compound & system & method & remark & outward kinetic energy left to the Cu once it has escaped (estimated after a recoil of 5.688 eV) [eV] & outward kinetic energy left to the Cu once it has escaped (estimated after a recoil of 6.001 eV) [eV] & outward kinetic energy left to the Cu once it has escaped (estimated after a recoil of 7.747 eV) [eV] \\
\hline
initially bare Cu(111), then modified (added H: 18.2 per nm²) & recoil ejection of Cu from the surface, kick along the outward normal to the Cu atom, which has 9 Cu-Cu and 3 Cu-H bonds to the surface and lies 0.85 Å below the highest atom, 0.66 nm² cell at 0 K & r²SCAN molecular dynamics & not checked against measurements & 0.10 & 0.42 & 2.10 \\